NiLaPN in P4/nmm, No. 129 / r2SCAN / reflectance at 450 nm 33 % / reflectance at 550 nm 29 % / reflectance at 633 nm 25 % / reflectance at 650 nm 25 %
sodium thallium plutonium chloride (Na2TlPuCl6) in R3, No. 146 / r2SCAN+rVV10 / magnetization 0.21 T
yttrium tantalate in P2_1/c, No. 14 / r2SCAN shifted to the HSE06 gap / index of refraction along b at a wavelength of 589 nm 2.06 / n (λ = 589 nm, E at 32° to c) 2.06 / refractive index at 589 nm in a direction 52° from the a axis 2.17
rubidium calcium bismuth bromide (RbCaBiBr6) in P312, No. 149 / r2SCAN+rVV10 / elastic stiffness constant C11 27.8 GPa / elastic stiffness constant C12 17.1 GPa / elastic stiffness constant C13 10.3 GPa / elastic stiffness constant C33 12.4 GPa / elastic stiffness constant C44 6.3 GPa / elastic stiffness constant C15 -3.3 GPa
Ba2Sb2O5 in Pnma, No. 62 / r2SCAN / average volume of barium atoms by Bader partitioning 25.6 Å³ / average volume of antimony atoms by Bader partitioning 24.5 Å³ / average volume of oxygen atoms by Bader partitioning 17.6 Å³
CoNi2RhIr in P21/m / r2SCAN / unscreened plasma frequency 3.79 eV / RMS Fermi velocity 2.51 ×10⁵ m/s / λ × ρ0 10.2 ×10⁻¹⁶ Ω m² / smallest principal plasma frequency 3.50 eV / largest principal value of ωp 3.93 eV / ρλ product along the best axis 9.34 ×10⁻¹⁶ Ω m²
cobalt nickel antimonide (CoNi12Sb3) in P4/mmm, No. 123 / r2SCAN / cell volume per atom 12.1 Å^3/atom
barium tantalum sulfide (Ba3Ta2S7) in I4/mmm, No. 139 / r2SCAN+rVV10 / unscreened Drude plasma energy 3.15 eV / minimum principal-axis bare plasma energy ħω_p,min 0.46 eV / lowest plasmon energy ħω_pl 1.37 eV / spectral width of the transmission window above the plasmon 0.56 eV / solar absorptance of an opaque sample 62 % / daylight transmittance of a 10 nm film 74 %
RbV2AsO8 in P-3 / r2SCAN / me* 3.40 mₑ
Ni9RuGa2 intermetallic in P4/mmm, No. 123 / r2SCAN / G-modulus 92.5 GPa / E 241 GPa / Poisson's ratio ν 0.30 / crystal density 9.46 g cm⁻³ / B 205 GPa / A^U 0.87
RbAgN2O6 in P2_1/c, No. 14 / r2SCAN / Pugh's ratio B/G 2.50 / vl 3.27 km/s / transverse speed of sound 1.67 km/s / mean acoustic wave velocity 1.87 km/s / Debye temp. 228 K / theoretical minimum κL 0.62 W/(m·K)
gadolinium scandate in R-3, No. 148 / r2SCAN / main component Vzz of the EFG tensor at Gd 11.8 ×10²¹ V/m² / asymmetry parameter of the electric field gradient at Gd 0.00 / magnitude of the Gd quadrupole coupling constant 362 MHz / highest Gd NQR frequency 181 MHz / main component Vzz of the EFG tensor at Sc 1.56 ×10²¹ V/m² / asymmetry parameter of the electric field gradient at Sc 0.00
C16H16ClMnN2O3 in P2_1, No. 4 / r2SCAN+rVV10 / nearest-neighbour H–O distance 0.97 angstrom / nearest-neighbour H–C distance 1.08 angstrom / nearest-neighbour N–C distance 1.29 angstrom / nearest-neighbour C–O distance 1.31 angstrom / minimum C–C interatomic distance 1.38 angstrom / nearest-neighbour Mn–O distance 1.90 angstrom
calcium copper magnesium oxide (CaCuMg30O32) in P4/mmm, No. 123 / r2SCAN+U / 3d orbital population per Cu atom (occupied states) 9.2 / DOS-weighted average of E − E_VBM over occupied Cu 3d states -3.50 eV / 2p orbital population per O atom (occupied states) 5.5 / DOS-weighted average of E − E_VBM over occupied O 2p states -2.55 eV
Ni2RhGa intermetallic in P4/mmm, No. 123 / r2SCAN / fractional change in magnetic moment per fractional change in volume 2.45 / B 202 GPa
calcium copper gallium silicide (Ca2Cu4GaSi3) in P-4m2, No. 115 / r2SCAN / avg. Bader charge (Ca) 1.39 e / avg. Bader charge (Cu) -0.45 e / avg. Bader charge (Ga) 0.06 e / avg. Bader charge (Si) -0.34 e